Computed values

Mg₂ZnBN₃ (R3m, #160) by r2SCAN+rVV10 with independent particles and HSE06's gap, at 589 nm -> birefringence at 589 nm, if that lies below the direct gap 0.155, refractive index at 589 nm, if that lies below the direct gap 2.24
HgGa₃ (R3̄m, #166) by r2SCAN+rVV10 -> density 8.80 g/cm³, energy above competing phases 132 meV/atom, cohesive energy 2.33 eV/atom, states at Fermi level 0.32 per eV per atom
LiCd₂BrCl₄ (Cm, #8) by r2SCAN+D4 -> static dielectric constant 8.4
C54 titanium digermanide, compare: mixture by BEEF-vdW -> formation energy in BEEF-vdW -0.364 eV per atom, spread of the formation energy over BEEF-vdW's ensemble 0.193 eV per atom, spread of the energy above the mixture of its competing phases 120 meV per atom, share of the ensemble in which it lies below the mixture of its competing phases 44 %
LaMgO(BO₃) (Pnma, #62) by HSE06 -> electronic permittivity 3.32, lowest optical vibration at Γ 69 cm⁻¹, highest vibration at Γ, with the longitudinal shift 1401 cm⁻¹
sodium hydroxide (NaOH) (Pmn2₁, #31) by r2SCAN -> calculated least direct gap 3.76 eV
GaCl (Fm-3m) by r2SCAN+D3 -> density 3.03 g/cm³
cesium tin bromide (CsSnBr₃) (Cmcm, #63) by r2SCAN+rVV10 -> density 4.51 g/cm³, energy above competing phases 12 meV/atom, cohesive energy 3.08 eV/atom
Dy₃BiGe₃S₁₂ (R3c, #161), compare: mixture by PBEsol against the same mixture -> energy in PBEsol above the mixture of its competing phases 4 meV per atom
SrS2 (P4/mbm) by r2SCAN, at 300 K with vibrations -> volume at 300 K with vibrations by r2SCAN 24.71 Å³ per atom
hafnium(IV) nitride (Hf₃N₄) (R3̄m, #166) by HSE06 -> calculated band gap 1.97 eV [lab value: Hf3N4 (cubic Th3P4 type, I-43d): band gap = 1.8 eV (nearly direct; spectroscopy combined with theory, soft X-ray spectroscopy)]
KPtC3Sb (P-3m1) by r2SCAN -> volume 18.1 Å³/atom